| formula | system | method | remark | minimum N–H bond length [Å] | max. N-H bond distance [Å] | nitrogen–gallium bond length [Å] | shortest donated H-bond distance d(H···N) [Å] | d(H···O) of the donated H-bond [Å] |
|---|---|---|---|---|---|---|---|---|
| GaN(0001), with NH2 on three in four of the top Ga atoms and NH3 on the rest | surface N atom (bonded to 3 H and Ga; donating 2 H bonds to N, donating an H bond to O; 0.1 Å below the adsorbate-free surface's top heavy atom) beside reacted hexafluoroacetylacetone (enol) (split into C5HF6O2 (with no bond to the surface) and H (on N)), coverage 0.95 per nm² | r²SCAN+rVV10 | the slab has an unscreened polarization field; other products may be lower | 1.02 | 1.05 | 1.97 | 1.81 | 1.70 |